With DFT (r2SCAN), we obtain for FeMnHoGeC (space group C2/m) (remark: 4f moments left out) a magnetic moment per atom of 0.00 μB/atom. With DFT (r2SCAN), we obtain for PbMgCa (space group P4/nmm) a magnetic moment per atom of 0.00 μB/atom. With r²SCAN+rVV10, we obtain for W2TiCoS6 (space group Cmcm) a magnetic moment per atom of 0.00 μB/atom. With BEEF-vdW, we obtain for Ti3Fe3N (space group Fd-3m) a magnetic moment per atom of 0.59 μB/atom. Calculations on Zn2Cu3O5 (space group C2/m) with DFT (r2SCAN) yield a magnetic moment per atom of 0.00 μB/atom. Calculations on Sn2ScSbS6 (space group P21) with HSE06+D3 yield a magnetic moment per atom of 0.00 μB/atom. With DFT (r2SCAN), we obtain for RuBa3O5 (space group P4/mmm) a magnetic moment per atom of 0.00 μB/atom. With DFT (r2SCAN), we obtain for PbMg2O4 (space group Imma) a magnetic moment per atom of 0.00 μB/atom. With r²SCAN+rVV10, we obtain for tetragonal AuCsBr3 perovskite a magnetic moment per atom of 0.00 μB/atom. Calculations on LaTlTe2 (space group Fm-3m) with r²SCAN+rVV10 yield a magnetic moment per atom of 0.00 μB/atom. Calculations on Sn2MgY3 (space group P21/m) with DFT (r2SCAN) (remark: the magnetic order is undecided) yield a magnetic moment per atom of 0.20 μB/atom. With r²SCAN+U, we obtain for Cu2WO5 (space group C2/m) a magnetic moment per atom of 0.00 μB/atom.